Q: What does rev-vdW-DF2 give for Zr(cyclo[C(CH2)CHCHCHCH])(MeCp) adsorbed on Si-terminated ZrSi2(021) (axes c < a < b)?
A: The shortest bond from adsorbate Zr to surface Si is 2.70 Å, the shortest bond from adsorbate Zr to surface Zr is 3.71 Å, the shortest bond from adsorbate C to surface Si is 1.94 Å, the longest Zr-C bond length within the adsorbate is 2.69 Å and the longest C-C bond length within the adsorbate is 1.50 Å.